{"formula": "4H-carborundum", "sg": "No. 186", "case": "Si-site Ir, 4H polytype, charge 0, spin 1/2, on the hexagonal site of Si, about Cs symmetry, nucleus: Si with 4 C at 1.88 to 1.89 Å, 3.11 Å from the atom with the most spin", "xc": "hybrid DFT (HSE06)", "remark": "the isotropic part lacks core polarization", "²⁹Si principal hyperfine coupling constant (smallest in magnitude) [MHz]": -26.8, "middle principal silicon-29 HFC value by magnitude [MHz]": -27.2, "largest-magnitude principal value of the ²⁹Si hyperfine tensor [MHz]": -31.5}